Computed values

Calculations on the gas-phase reaction Ta(NtBu)Me3 → Ta(NtBu)Me2 + Me with CCSD(T)//PBE0-D3(BJ) yield a bond dissociation enthalpy at 298 K of 336.9 kJ/mol.

Calculations on the gas-phase reaction Zr(NEtMe)4 → Zr(NEtMe)3 + NEtMe with PBE0-D3(BJ) (remark: not checked against measurements) yield a bond dissociation enthalpy at 298 K of 355.8 kJ/mol and a reaction entropy at 298 K and 1 bar of 206 J/(mol K).

Calculations on the gas-phase reaction AlCl2(NSi2H6) → AlCl2 + NSi2H6 (NSi2H6: disilylamido) with ωB97M-V//PBE0-D3(BJ) (remark: not checked against measurements) yield a bond dissociation enthalpy at 298 K of 471.7 kJ/mol, a Gibbs energy of reaction at 298 K and 1 bar of 415 kJ/mol, a Gibbs energy of reaction at 500 K and 1 bar of 377 kJ/mol and a Gibbs energy of reaction at 700 K and 1 bar of 340 kJ/mol.

With CCSD(T)//PBE0-D3(BJ), we obtain for the gas-phase reaction Ta(vinyl)F4 → TaF4 + vinyl (remark: not checked against measurements) a bond dissociation enthalpy at 298 K of 327.5 kJ/mol.

With r²SCAN-D4//PBE0-D3(BJ), we obtain for the gas-phase reaction SiH2(SMe2) → SiH2 + Me2S (remark: not checked against measurements) a bond dissociation enthalpy at 298 K of 134.2 kJ/mol.

With ωB97M-V//PBE0-D3(BJ) in PySCF, we obtain for the gas-phase reaction B(OH)3 → B(OH)2 + OH (remark: not checked against measurements) a bond dissociation enthalpy at 298 K of 617.8 kJ/mol.

Calculations on the gas-phase reaction P(NMe2)2 → P(NMe2) + NMe2 with CCSD(T)//PBE0-D3(BJ) (remark: not checked against measurements) yield a bond dissociation enthalpy at 298 K of 262.3 kJ/mol.

With PBE0-D3(BJ), we obtain for the gas-phase reaction GeCl3(NEt2) → GeCl2(NEt2) + Cl a bond dissociation enthalpy at 298 K of 358.5 kJ/mol and a reaction entropy at 298 K and 1 bar of 144 J/(mol K).